Compound & Space group & System & Functional & Result \\
\hline
Ca3SbPO8 & R3m & - & SevenNet-0 (machine-learned potential) & lowest optical phonon at the zone centre (negative if imaginary) -192.3 cm⁻¹ \\
CuTi$_{3}$ & Pm$\bar{3}$n & - & WC & lowest optical phonon at the zone centre (negative if imaginary) 124.0 cm⁻¹ \\
ordered Sn$_{0.25}$Ge$_{0.25}$Si$_{0.5}$O$_{2}$ & Pmmm & - & MACE-MPA-0 (machine-learned potential) & lowest optical phonon at the zone centre (negative if imaginary) 75.45 cm⁻¹ \\
Pd$_{2}$NaO$_{3}$ & R$\bar{3}$m & - & MACE-MPA-0 (machine-learned potential) & lowest optical phonon at the zone centre (negative if imaginary) 95.02 cm⁻¹ \\
half-Heusler SnCoNb & - & - & GGA-PBEsol & lowest optical phonon at the zone centre (negative if imaginary) 212.9 cm⁻¹; birefringence (extraordinary less ordinary index) 0.000 \\
ThB12 & Fm-3m & at 10 GPa & r²SCAN & lowest optical phonon at the zone centre (negative if imaginary) 264.7 cm⁻¹ \\
B2 AlSc & Pm$\bar{3}$m & -0.5% biaxial strain in the (001) plane & optB88-vdW & lowest optical phonon at the zone centre (negative if imaginary) 266.5 cm⁻¹ \\
HfSrSb$_{2}$Te$_{2}$ & P4mm & - & GGA-PBE & lowest optical phonon at the zone centre (negative if imaginary) 44.56 cm⁻¹ \\